DFT results

substitutional Ti on the Ru site in amorphous Ru50Ti50, mean over sites by PBEsol on r²SCAN geometries (remark: not checked against measurements; a learned potential made the glass; only 2 sites gave a value; sites were chosen for an easy hop of the host's atom) → binding energy to a neighbouring Ru vacancy (positive if they attract) -0.40 eV, barrier to hop into a neighbouring Ru vacancy 0.48 eV
Y on Ru's site in amorphous Ru50Ta50, mean over sites by PBEsol on r²SCAN geometries (remark: not checked against measurements; a learned potential made the glass; only 1 site gave a value; sites were chosen for an easy hop of the host's atom) → binding energy to a neighbouring Ru vacancy (positive if they attract) 0.71 eV